compound; symmetry; case; functional; remark; result; lab value
Ag1 Bi1 O1 Te1; P4/nmm; (100) slab, slab thickness = 8.1 Å; DFT (PBEsol); -; surface energy 0.46 J/m2; -
Ge1 O4 Si1; P21; (001) slab, slab thickness = 21.4 Å; MACE-MPA-0 (machine-learned potential); -; surface energy 1.39 J/m2; -
LuAsO4; I41/amd; neutral Lu vacancy, 48-atom cell; DFT (PBE); -; "net spin moment of the cell 3 μB; largest spin moment on one atom 0.281 μB"; -
O4 Ti1 Zr1; P2/c; (001) slab, slab thickness = 10.2 Å; WC; doubtful: it includes the strain energy of another functional's geometry; surface energy 1.08 J/m2; -
Au3 Nb1 S3 Se1; R3m; -; PW91; -; computed band gap 0.43 eV; -
wurtzite InSb; -; (11-20) slab, slab thickness = 9.2 Å; HSE03; -; electron affinity 3.59 eV; InSb (F-43m): electron affinity 4.6 eV
Be1 Ti3; Immm; -; DFT (PBE); -; volume 15.1 Å³/atom; -
Sn1 Te2 Zn1; R3m; -; DFT-LDA; doubtful: the gap is so narrow that the bands may be inverted; mean electron effective mass 0.30 m_e; -